{"formula": "amorphous InGaZnO4 cooled from the melt at 270 K/ps", "case": "Ga atom (bonded to 4 O; 3.22 Å from the defect) at an O vacancy holding one H (charge +1; as H on metal; the missing O was bonded to 1 In, 1 Ga and 1 Zn; nearest metals Ga at 1.8 Å, Zn at 1.9 Å, In at 2.2 Å, Zn at 3.2 Å and Ga at 3.2 Å)", "xc": "HSE06 on r²SCAN geometries", "remark": "such values missed their lab check; a learned potential made the glass", "⁷¹Ga C_Q [MHz]": -12.7}
{"formula": "Ga2O3 in the amorphous state", "case": "Ga atom (bonded to 4 O; 3.38 Å from the defect) at an O vacancy holding one H (charge +1; as H on metal; the missing O was bonded to 3 Ga; nearest metals Ga at 1.7 Å, Ga at 1.9 Å, Ga at 2.5 Å, Ga at 3.1 Å and Ga at 3.5 Å)", "xc": "HSE06 on r²SCAN geometries", "remark": "such values missed their lab check; a learned potential made the glass; the sign means little, as η is near 1", "⁷¹Ga C_Q [MHz]": -12.0}
{"formula": "a-InGaZnO (In:Ga:Zn = 3:1:2)", "case": "Ga atom (bonded to 4 O; 3.68 Å from the defect) at an O vacancy holding one H (charge -1; as H on metal; the missing O was bonded to 2 In and 1 Ga; nearest metals Ga at 1.8 Å, In at 2.2 Å, In at 2.4 Å, Ga at 3.4 Å and Zn at 3.5 Å)", "xc": "r2SCAN meta-GGA", "remark": "such values missed their lab check; a learned potential made the glass; it may ionize in a larger cell; metals trap two of the electrons, and in HSE06 such forms are almost never as stable as charge +1", "⁷¹Ga C_Q [MHz]": -14.0, "ηQ": 0.66}
{"formula": "a-InGaZnO (In:Ga:Zn = 2:2:1)", "case": "Ga atom (bonded to 4 O at 1.82 to 1.90 Å) (the higher in coupling of 2 such), defect-free, quenched sample 4", "xc": "r²SCAN with semicore states", "remark": "such values missed their lab check; a learned potential made the glass", "⁷¹Ga C_Q [MHz]": 17.7}
{"formula": "a-InGaZnO (In:Ga:Zn = 1:2:1)", "case": "Ga atom (bonded to 4 O at 1.84 to 1.89 Å), defect-free, quenched sample 3", "xc": "HSE06 on r²SCAN geometries", "remark": "such values missed their lab check; a learned potential made the glass", "⁷¹Ga C_Q [MHz]": -9.8}
{"formula": "a-InGaZnO (In:Ga:Zn = 3:2:1)", "case": "Ga atom (bonded to 5 O; 3.31 Å from the defect) at interstitial H (charge -1; as H on metal; nearest metals In at 1.9 Å, In at 1.9 Å, Zn at 2.7 Å, In at 3.2 Å and In at 3.3 Å)", "xc": "LAK on r²SCAN geometries", "remark": "such values missed their lab check; a learned potential made the glass; usually not the lowest form at this charge", "⁷¹Ga C_Q [MHz]": 9.1}
{"formula": "a-InGaZnO (In:Ga:Zn = 1:3:2)", "case": "Ga atom (bonded to 4 O at 1.82 to 1.86 Å), defect-free, quenched sample 5", "xc": "HSE06 on r²SCAN geometries", "remark": "such values missed their lab check; a learned potential made the glass", "⁷¹Ga C_Q [MHz]": 16.9}
{"formula": "a-InGaZnO (In:Ga:Zn = 1:1:2)", "case": "Ga atom (bonded to 4 O; 3.39 Å from the defect) at an O vacancy (charge 0; the missing O was bonded to 1 In and 2 Ga; nearest metals Ga at 1.5 Å, Ga at 1.6 Å, In at 2.3 Å, Zn at 3.1 Å and Ga at 3.4 Å)", "xc": "HSE06 on r²SCAN geometries", "remark": "such values missed their lab check; a learned potential made the glass", "⁷¹Ga C_Q [MHz]": 19.4}
{"formula": "a-InGaZnO (In:Ga:Zn = 2:1:1)", "case": "Ga atom (bonded to 4 O; 3.22 Å from the defect) at an O vacancy holding one H (charge -1; as H on metal; the missing O was bonded to 2 In and 1 Ga; nearest metals Ga at 1.5 Å, In at 1.7 Å, In at 2.3 Å, Ga at 3.8 Å and In at 3.9 Å)", "xc": "LAK on r²SCAN geometries", "remark": "such values missed their lab check; a learned potential made the glass; metals trap two of the electrons, and in HSE06 such forms are almost never as stable as charge +1", "⁷¹Ga C_Q [MHz]": 17.3}
{"formula": "amorphous In-Ga-O with In:Ga = 1:2", "case": "Ga atom (bonded to 5 O; to 4 O without the defect; 3.50 Å from the defect) at an O vacancy (charge 0; the missing O was bonded to 2 In and 2 Ga; nearest metals Ga at 1.8 Å, In at 1.8 Å, Ga at 2.2 Å, In at 2.8 Å and Ga at 3.5 Å)", "xc": "LAK on r²SCAN geometries", "remark": "such values missed their lab check; a learned potential made the glass; includes a lasting rearrangement of the glass", "⁷¹Ga C_Q [MHz]": -19.1}
{"formula": "amorphous In-Ga-O with In:Ga = 1:1", "case": "Ga atom (bonded to 4 O; 3.10 Å from the defect) at an O vacancy holding one H (charge +1; as H on metal; the missing O was bonded to 2 In and 1 Ga; nearest metals Ga at 1.7 Å, In at 2.1 Å, In at 2.8 Å, Ga at 3.1 Å and Ga at 3.2 Å)", "xc": "HSE06 on r²SCAN geometries", "remark": "such values missed their lab check; a learned potential made the glass", "⁷¹Ga C_Q [MHz]": 16.9}
{"formula": "amorphous In-Ga-Zn oxide (In:Ga:Zn = 2:1:2)", "case": "Ga atom (bonded to 4 O; 3.34 Å from the defect) at an O vacancy holding two H (charge 0; as two H on metals; the missing O was bonded to 3 In and 1 Ga; nearest metals Ga at 1.9 Å, In at 2.3 Å, In at 2.6 Å, In at 2.6 Å and Ga at 3.3 Å)", "xc": "r2SCAN meta-GGA", "remark": "such values missed their lab check; a learned potential made the glass; the sign means little, as η is near 1", "⁷¹Ga C_Q [MHz]": -20.6, "ηQ": 0.94}
{"formula": "a-InGaZnO (In:Ga:Zn = 1:4:1)", "case": "Ga atom (bonded to 5 O; 3.65 Å from the defect) at an O vacancy holding one H (charge -1; as H on metal; the missing O was bonded to 1 In and 2 Ga; nearest metals Ga at 1.5 Å, In at 1.6 Å, Ga at 2.3 Å, Ga at 3.3 Å and Zn at 3.6 Å)", "xc": "LAK on r²SCAN geometries", "remark": "such values missed their lab check; a learned potential made the glass; metals trap two of the electrons, and in HSE06 such forms are almost never as stable as charge +1", "⁷¹Ga C_Q [MHz]": 23.6}
{"formula": "amorphous Ga-Zn oxide (Ga:Zn = 1:5)", "case": "Ga atom (bonded to 4 O at 1.79 to 1.95 Å), defect-free, quenched sample 2", "xc": "r2SCAN meta-GGA", "remark": "such values missed their lab check; a learned potential made the glass", "⁷¹Ga C_Q [MHz]": 29.7, "ηQ": 0.71}